Mn substituting for Si at the coincidence interface of Si-terminated CoSi2(111) with β-Si3N4(0001) (substituting on the most compressed Si site, one solute atom per 0.49 nm², matched at 4:1 surface cells, rotated by 0°, Si3N4 strained by -1.2% and -1.2%) was studied in DFT (r2SCAN) (remark: not checked against measurements; an idealized interface, with no sites tried inside the Si3N4; the solute relaxes over 1 Å off that site), where its energy of the segregated solute minus that of the solute on a substitutional site in bulk CoSi2 equals 0.23 eV.
Within DFT (r2SCAN), P substituting for Co at the coincidence interface of Si-terminated CoSi2(111) with Si-terminated 3C-SiC(111) (Co-site substitutional solute 1.9 Å off the interface plane, 1 solute per 1.10 nm², 9:13 surface-cell ratio, 13.9° in-plane rotation, SiC under 1.5% and 1.5% strain) (remark: not checked against measurements; an idealized interface, with no sites tried inside the SiC) is found to have an energy of the segregated solute minus that of the solute on a substitutional site in bulk CoSi2 of -0.25 eV.
Si substituting for Co at the coincidence interface of Si-terminated CoSi2(111) with bcc Ta(110) (substituting for Co 1.6 Å from the interface plane, one antisite atom per 1.22 nm², matched at 5:8 surface cells, rotated by 24.7°, Ta strained by 0.5% and -1.5%) was studied in DFT (r2SCAN) (remark: not checked against measurements; an idealized interface, with no sites tried inside the Ta), where its energy of the segregated solute minus that of the solute on a substitutional site in bulk CoSi2 equals 0.27 eV.
Within DFT (r2SCAN), tungsten substituted for cobalt at the Σ11 (113)[1-10] symmetrical tilt grain boundary in fluorite-structured CoSi2 (Co-site substitution at the site of greatest compression, GB area per solute 0.94 nm²) (remark: not checked against measurements; the solute relaxes over 1 Å off that site) is found to have an energy of the segregated solute minus that of the solute on a substitutional site in bulk CoSi2 of -0.10 eV.
Within DFT (r2SCAN), Ti substituting for Co at the coincidence interface of Si-terminated CoSi2(111) with Ta-terminated WC-type TaN(0001) (Co-site substitutional solute 1.2 Å off the interface plane, 1 solute per 0.86 nm², 7:12 surface-cell ratio, 10.9° in-plane rotation, TaN under -2.2% and -2.2% strain) (remark: not checked against measurements; an idealized interface, with no sites tried inside the TaN) is found to have an energy of the segregated solute minus that of the solute on a substitutional site in bulk CoSi2 of -0.03 eV.
Within DFT (PBEsol), Cl substituting for Si at the coincidence interface of Si-terminated CoSi2(111) with Ru(0001) (one solute atom per 0.86 nm², matched at 7:13 surface cells, rotated by 5.2°, Ru strained by 2% and 2%) (remark: not checked against measurements; an idealized interface, with no sites tried inside the Ru) is found to have an E_seg,min (from a substitutional site in bulk CoSi2, negative if bound) of -0.35 eV.
Within rev-vdW-DF2, B substituting for Si at the coincidence interface of Si-terminated CoSi2(111) with two sheets of graphene (one solute atom per 1.10 nm², matched at 3:7 surface cells, rotated by 10.9°, graphene strained by 0.1% and 0.1%) (remark: not checked against measurements; an idealized interface, with no sites tried inside the graphene) is found to have an E_seg,min (from a substitutional site in bulk CoSi2, negative if bound) of -0.51 eV.
Within DFT (r2SCAN), Al substituting for Si at the coincidence interface of Si-terminated CoSi2(111) with Ti(0001) (substituting on the most compressed Si site, one solute atom per 0.86 nm², matched at 7:12 surface cells, rotated by 10.9°, Ti strained by -2.2% and -2.2%) (remark: not checked against measurements; an idealized interface, with no sites tried inside the Ti; the partner has distorted; the host has moments that may be an artifact; the interface was relaxed in a higher electronic state) is found to have an energy of the segregated solute minus that of the solute on a substitutional site in bulk CoSi2 of 0.24 eV.